r2SCAN run on Al₃Ir₂RuSc₃ [#189], -3.6% uniaxial strain along [0001] finished: lattice constant a = 7.410 Å, unit-cell parameter c = 3.116 Å, crystal density = 7.859 g/cm³, mean NN distance = 2.665 Å, shortest center-to-vertex distance in the Sc coordination polyhedron = 2.772 Å, d_max from Sc to its first coordination shell = 3.116 Å
r2SCAN run on MnTiBr6 [R-3] (remark: doubtful) finished: computed energy gap = 1.2 eV
HSE06 run on ordered Sr₀.₂₅Ca₀.₇₅Po [#221], +0.5% biaxial strain in the (110) plane finished: computed minimum direct energy gap = 2.152 eV, median energy of optical transitions = 5.152 eV, energy difference ΔE with respect to the unstrained lattice = 1.426 meV per atom, average of the two in-plane principal stresses (tension taken as positive) = 0.312 GPa
r2SCAN run on In₄GaAsP₄ [#160] finished: heat of formation = -0.4 eV per atom